Computed values

crystal	space group	theory	net spin moment [μB/atom]
MgTiNi2Sb2	I-42d	DFT (PBE)	0.00